A vacancy of O next to interstitial H in β-Ga2O3 in C2/m (charge +1, on the O site with 3 Ga at 1.84 to 1.94 Å, atom: Ga with 5 O at 1.90 to 2.02 Å, 2.1 Å from the defect) was studied in r²SCAN ΔSCF (remark: such values missed their lab check, which had only other elements; the H fills the vacancy), where its ΔEB(Ga 2p) relative to the same site in the perfect lattice equals 0.79 eV, its Ga 2p core-level binding energy shift relative to the average over Ga sites in the perfect crystal equals 0.74 eV, its initial-state component of the gallium 2p XPS chemical shift, referenced to the same crystallographic site in the defect-free host equals 0.89 eV and its final-state contribution to the Ga 2p core-level shift relative to the same site in the perfect crystal equals -0.10 eV.
Within HSE06 ΔSCF on r²SCAN geometries, a Ga atom (with a share of the trapped electrons; neighbours O at 1.88, 1.91 and 1.93 Å; nearest metal Ga at 2.70 Å; 3.1 Å from the defect) at interstitial H (charge -1; as a hydroxyl; nearest metals Zn at 2.6 Å, Zn at 2.7 Å, In at 2.7 Å, Ga at 3.1 Å and Ga at 3.3 Å) in a-InGaZnO₄ (remark: not checked against measurements; a learned potential made the glass; metals trap two of the electrons, and in HSE06 such forms are almost never as stable as charge +1; includes a lasting rearrangement of the glass; without the cell's charged background, about 0.2 eV higher per unit of positive charge) is found to have a Ga 2p core-level binding energy shift relative to the Ga average in the defect-free film of -0.80 eV.
A Ga atom (with a share of the trapped electrons; neighbours O at 1.86, 1.90 and 1.97 Å; nearest metal Zn at 2.46 Å; 3.35 Å from the defect) at interstitial H (charge -1; as a hydroxyl; nearest metals Ga at 2.3 Å, Zn at 2.8 Å, Ga at 3.0 Å, Ga at 3.1 Å and Ga at 3.1 Å) in amorphous Ga-Zn oxide (Ga:Zn = 5:1) was studied in HSE06 ΔSCF on r²SCAN geometries (remark: not checked against measurements; a learned potential made the glass; metals trap two of the electrons, and in HSE06 such forms are almost never as stable as charge +1; without the cell's charged background, about 0.2 eV higher per unit of positive charge), where its Ga 2p core-level binding energy shift relative to the Ga average in the defect-free film equals -0.91 eV.
Arsenic-site boron in zinc-blende gallium arsenide (charge -2, atom: Ga with 1 B at 2.08 Å and 3 As at 2.53 Å, 2.1 Å from the defect) was studied in HSE06 ΔSCF on r²SCAN geometries (remark: such values missed their lab check, which had only other elements; one k-point can split like atoms by about 0.3 eV), where its Ga 2p core-level shift relative to the perfect crystal equals -1.00 eV.
A Ga atom (with a share of the trapped electrons; neighbours O at 1.80, 1.86 and 1.96 Å; nearest metal Ga at 2.47 Å; 1.45 Å from the defect) at an O vacancy (charge 0; the missing O was bonded to 3 Ga; nearest metals Ga at 1.4 Å, Ga at 1.7 Å, Ga at 2.1 Å, Ga at 3.5 Å and Ga at 3.5 Å) in amorphous In-Ga-Zn oxide (In:Ga:Zn = 1:3:2) was studied in r²SCAN ΔSCF (remark: not checked against measurements; a learned potential made the glass), where its Ga 2p core-level binding energy shift relative to the Ga average in the defect-free film equals -0.57 eV.
A Ga atom (neighbours O at 1.80, 1.85, 1.86 and 1.87 Å; nearest metal Zn at 2.72 Å) in Ga-Zn-O in the amorphous phase (Ga:Zn at. ratio 1:2) (non-defective cell, melt-quench realization 2) was studied in HSE06 ΔSCF on r²SCAN geometries (remark: not checked against measurements; a learned potential made the glass), where its Ga 2p core-level binding energy shift relative to the Ga average in the defect-free film equals -0.61 eV.
Within r²SCAN ΔSCF, a Ga atom (neighbours O at 1.84, 1.86 and 1.90 Å; H at 1.53 Å; nearest metal Zn at 2.99 Å; 1.53 Å from the defect) at an O vacancy holding two H (charge 0; as two H on metals; the missing O was bonded to 1 In, 1 Ga and 1 Zn; nearest metals Ga at 2.2 Å, Zn at 2.2 Å, In at 2.3 Å, Zn at 3.3 Å and Zn at 3.5 Å) in amorphous In-Ga-Zn oxide (In:Ga:Zn = 1:3:6) (remark: not checked against measurements; a learned potential made the glass) is found to have a Ga 2p core-level binding energy shift relative to the Ga average in the defect-free film of -0.25 eV.
Within r²SCAN ΔSCF on HSE06 geometries, a Ga atom (bonded to 1 H at 1.84 Å and 4 N at 1.98 to 2.04 Å; bonded to the added H; 4.2 Å into the Al0.25Ga0.75N from the interface at the Ga face (0001) of GaN) (the lower in binding energy of 2 such) at interstitial H (charge -1; 4.8 Å into the Al0.25Ga0.75N from the interface at the Ga face (0001) of GaN) in a stack of coherently strained Al₀.₂₅Ga₀.₇₅N on GaN(0001) (remark: atoms' shifts narrowly missed their lab check; one small model of the interface; the alloy is an ordered stand-in) is found to have an EB(Ga 2p, with defect) − EB(Ga 2p, same atom without defect) of -0.70 eV.
A metal with a share of the trapped electrons at an O vacancy (charge 0) in amorphous In-Ga-Zn oxide (In:Ga:Zn = 3:1:1) was studied in HSE06 ΔSCF on r²SCAN geometries (remark: not checked against measurements; a learned potential made the glass; some sites may ionize in a larger cell), where its Ga 2p ⟨ΔEb⟩ over 6 Ga sites (zero at the mean Ga binding energy of the film without defects) equals -0.22 eV, its min. ΔBE(Ga 2p) (6 Ga sites, vs. mean Ga BE of the defect-free film) equals -0.51 eV, its Ga 2p binding energy minus its mean over Ga atoms in the defect-free film, highest of 6 sites where the atom in question is Ga equals 0.39 eV and its 1σ spread of the Ga 2p core-level binding-energy shift over 6 sites where that atom is Ga equals 0.36 eV.
A Ga atom (with a share of the trapped electrons; neighbours O at 1.89, 1.97 and 2.01 Å; nearest metal Zn at 2.45 Å; 1.55 Å from the defect) at an O vacancy (charge 0; the missing O was bonded to 1 Ga and 3 Zn; nearest metals Zn at 1.5 Å, Ga at 1.6 Å, Zn at 2.2 Å, Zn at 2.6 Å and Zn at 2.8 Å) in amorphous mixed oxide of indium, gallium and zinc in the atomic proportions 1:1:4 was studied in r²SCAN ΔSCF (remark: not checked against measurements; a learned potential made the glass; includes a lasting rearrangement of the glass), where its Ga 2p core-level binding energy shift relative to the Ga average in the defect-free film equals -0.23 eV.
Within r²SCAN ΔSCF, the nearest metal to an H on metal at an O vacancy holding one H (charge -1; with two electrons trapped on metals) in In-Ga-O in the amorphous phase (In:Ga at. ratio 1:1) (remark: not checked against measurements; a learned potential made the glass; without the cell's charged background, about 0.2 eV higher per unit of positive charge; some sites may ionize in a larger cell; most sites are probably less stable than at charge +1) is found to have a Ga 2p ⟨ΔEb⟩ over 7 Ga sites (zero at the mean Ga binding energy of the film without defects) of -0.09 eV, a min. ΔBE(Ga 2p) (7 Ga sites, vs. mean Ga BE of the defect-free film) of -0.35 eV and a Ga 2p binding energy minus its mean over Ga atoms in the defect-free film, highest of 7 sites where the atom in question is Ga of 0.10 eV.
A Ga atom (neighbours O at 1.81, 1.83 and 1.92 Å; H at 1.60 Å; nearest metal Ga at 3.06 Å; 1.6 Å from the defect) at an O vacancy holding two H (charge +2; as one H on metal and a hydroxyl; the missing O was bonded to 2 In and 2 Ga; nearest metals Ga at 2.0 Å, In at 2.2 Å, Ga at 2.2 Å, In at 2.7 Å and Ga at 3.4 Å) in In-Ga-O in the amorphous phase (In:Ga at. ratio 3:1) was studied in LAK ΔSCF on r²SCAN geometries (remark: not checked against measurements; a learned potential made the glass; without the cell's charged background, about 0.2 eV higher per unit of positive charge), where its Ga 2p core-level binding energy shift relative to the Ga average in the defect-free film equals 0.53 eV.
Within HSE06 ΔSCF on r²SCAN geometries, a Ga atom (with a share of the trapped electrons; neighbours O at 1.87, 1.89 and 1.93 Å; nearest metal In at 2.69 Å; 4.56 Å from the defect) at interstitial H (charge -1; as a hydroxyl; nearest metals Ga at 2.5 Å, In at 2.6 Å, Ga at 2.6 Å, In at 2.8 Å and Ga at 2.9 Å) in In-Ga-O in the amorphous phase (In:Ga at. ratio 1:2) (remark: not checked against measurements; a learned potential made the glass; metals trap two of the electrons, and in HSE06 such forms are almost never as stable as charge +1; includes a lasting rearrangement of the glass; without the cell's charged background, about 0.2 eV higher per unit of positive charge) is found to have a Ga 2p core-level binding energy shift relative to the Ga average in the defect-free film of -0.27 eV.
Within LAK ΔSCF on r²SCAN geometries, a Ga atom (neighbours O at 1.80, 1.81, 1.93 and 1.99 Å; nearest metal Zn at 2.96 Å; 2.63 Å from the defect) at interstitial H (charge +1; as a hydroxyl; nearest metals In at 2.6 Å, Ga at 2.6 Å, In at 2.7 Å, Ga at 2.7 Å and Ga at 3.0 Å) in amorphous mixed oxide of indium, gallium and zinc in the atomic proportions 2:2:1 (remark: not checked against measurements; a learned potential made the glass; without the cell's charged background, about 0.2 eV higher per unit of positive charge) is found to have a Ga 2p core-level binding energy shift relative to the Ga average in the defect-free film of 0.97 eV.